With r²SCAN, we obtain for Y2PtZn16 in R3m a plasma frequency of 3.48 eV, a root mean square (RMS) electron velocity on the Fermi surface of 4.62 ×10⁵ m/s, a ρλ of 20.8 ×10⁻¹⁶ Ω m², a min. plasma freq. of 3.30 eV, a maximum plasma energy ħω_p of 3.82 eV and a resistivity–mean free path product along the best axis of 17.7 ×10⁻¹⁶ Ω m².

Calculations on Rh3PtBi4 in P2/m with r²SCAN yield a Re ε_r at 633 nm wavelength of -8.5 and an absorptive part ε_2 of the complex permittivity for 633 nm light of 15.

With r²SCAN+rVV10, we obtain for ordered Ga0.5Al0.5Te in #187 a rate of change of the band gap with pressure of -228 meV/GPa, a calculated band-gap deformation potential dE_g/d ln V of 4.99 eV, a calculated V(∂E_g^dir/∂V) of 0.64 eV and a bulk modulus (K) of 21.9 GPa.

Calculations on the 121Sb Mössbauer resonance in Ba2NiPt4Sb3 in #115 with r²SCAN yield an average isomer shift relative to InSb of 1.27 mm/s.

With r²SCAN+rVV10, we obtain for BaCoZnP in P4/nmm a Co–P nearest-neighbor distance of 2.20 Å, a distance between nearest zinc atoms of 2.67 Å and a Ba–P nearest-neighbor distance of 3.21 Å.

With r²SCAN, we obtain for LaMg2InGe in #107 an avg. Bader vol. (La) of 26.1 Å³, an avg. Bader vol. (Mg) of 7.7 Å³, an avg. Bader vol. (In) of 42.3 Å³ and an avg. Bader vol. (Ge) of 38.3 Å³.

Calculations on C12H11CdN5O6 in #2 with r²SCAN+rVV10 yield a number of 2p electrons per nitrogen atom in filled states of 2.9, a N 2p-band center vs. VBM (occupied states) of -5.04 eV, a number of 1s electrons per hydrogen atom in filled states of 0.7 and a H 1s-band center vs. VBM (occupied states) of -5.60 eV.

Calculations on Ba2Ag3Al4Ge in P-4m2 with r²SCAN yield an avg. Bader vol. (Ba) of 26.4 Å³, an avg. Bader vol. (Ag) of 29.1 Å³, an avg. Bader vol. (Al) of 16.2 Å³ and an avg. Bader vol. (Ge) of 29.0 Å³.

With r²SCAN, we obtain for MnPt3Zn4 in #139 a ΔE_f of -0.50 eV per atom.

Calculations on Cs3Sr2UTe6 in #12 with r²SCAN+rVV10 shifted to the HSE06 gap yield an index of refraction at 29° to the a-axis for a wavelength of 589 nm of 2.26, a refractive index at 25° from [001] at a wavelength of 589 nm of 2.42 and a n (λ = 589 nm, E at 34° to b) of 2.55.

Calculations on LaB2C2 in #140 with r²SCAN yield a ρλ product along the least favorable axis of 23.4 ×10⁻¹⁶ Ω m².

Calculations on Ag2PbCuBr6 in #1 with r²SCAN+U+rVV10 yield an avg. Bader vol. (Ag) of 19.7 Å³, an avg. Bader vol. (Pb) of 24.9 Å³, an avg. Bader vol. (Cu) of 12.6 Å³ and an avg. Bader vol. (Br) of 32.8 Å³.

Calculations on CsBaTaS4 in #11 with r²SCAN+rVV10 yield a conduction-band effective mass along b of 0.85 m_0, an electron effective mass m_e* along the c direction of 2.5 m_0 and an effective electron mass along a* of 4.8 m_0.

With r²SCAN+rVV10, we obtain for C18F16 in #2 a number of 2p electrons per carbon atom in filled states of 2.3, a C 2p-band center vs. VBM (occupied states) of -5.73 eV, a number of 2p electrons per fluorine atom in filled states of 5.2 and a F 2p-band center vs. VBM (occupied states) of -5.91 eV.

Calculations on LaGeO3Cl in C2/m with r²SCAN+SOC yield a band gap E_g including spin-orbit coupling (r2SCAN) of 4.66 eV.

With r²SCAN+rVV10, we obtain for PuICl6 in C2/m an energy offset ΔE to the next same-spin valence band of 0.00 eV.